| Compound | Space group | Case | Theory | Surface energy [J m⁻²] |
|---|---|---|---|---|
| Cs4BeBi2 | R-3m | (10-11) surface | r2SCAN+rVV10 | 0.21 |